Computed values

At the r2SCAN on r2SCAN+rVV10 geometries level, a free-standing (111) film of 8 cation layers cut from polar orthorhombic (Pca21) HfO2 (polar axis c, with 4 H2O taken up on each face per 45 Å² cell) (remark: not checked against measurements) shows an energy of the crystal that it was cut from relative to the bulk monoclinic (P21/c) phase of 61.7 meV per cation. At the HSE06 on r2SCAN+rVV10 geometries level, a free-standing (011) slab of polar orthorhombic (Pca21) ZrO$_2$ with 8 cation layers (polar axis c, with 1 × (O replaced by NH) on each face per 38 Å² cell, faces named by its polarization as cut) (remark: not checked against measurements) shows an energy of the crystal that it was cut from relative to the bulk monoclinic (P21/c) phase of 62.7 meV per cation.